Computed values

The reaction Al(CH3)* + F* + Al(CH3)3(g) → Al(CH3)2* + AlF(CH3)2(g) at a top Al atom (originally bonded to 5 F) on α-AlF3(11-20) (1.39 nm² cell) was studied in rev-vdW-DF2//r2SCAN+rVV10 (remark: not checked against measurements; a state may be metastable), where its reaction energy of ligand uptake equals 1.13 eV.
Within rev-vdW-DF2//r2SCAN+rVV10, the reaction Ga* + F* + H2(g) → GaH* + HF(g) at a top Ga atom (originally bonded to 3 F and 2 O) on fluorine-passivated β-Ga₂O₃(010) with 11.6 fluorine atoms per nm² (1.37 nm² cell) (remark: not checked against measurements; a state may be metastable; the surface is metastable, as it has a lower form) is found to have a reaction energy of ligand uptake of 0.60 eV.
Within HSE06-D3(BJ)//r2SCAN+rVV10, the reaction Al(acnac)* + F* + Hacnac(g) → Al(acnac)2* + HF(g) (acnac = 4-iminopent-2-en-2-olate) at a top Al atom (originally bonded to 3 O and 3 F) on fluorinated α-Al₂O₃ (0001) surface with an F coverage of 15.3 nm⁻² (1.37 nm² cell) (remark: not checked against measurements; a state may be metastable; crowded by its periodic images) is found to have a reaction energy of ligand uptake of -0.19 eV.
The reaction Zr(NMe2)* + F* + HNMe2(g) → Zr(NMe2)2* + HF(g) at the added Zr atom (originally bonded to 6 F) on β-ZrF₄(100) slab with one ZrF₄ unit added (1.54 nm² cell) was studied in r2SCAN+rVV10 (remark: not checked against measurements; a state may be metastable), where its reaction energy of ligand uptake equals 1.02 eV.
Within RPBE//r2SCAN+rVV10, the reaction Hf* + F* + Ga(NMe2)3(g) → Hf(NMe2)* + GaF(NMe2)2(g) at a top Hf atom (originally bonded to 5 F and 1 O) on amorphous HfO₂ with 6.7 F/nm² (1.19 nm² cell) (remark: not checked against measurements; one patch of a glass that a learned potential made; the surface is metastable, as it has a lower form) is found to have a reaction energy of ligand uptake of 0.44 eV.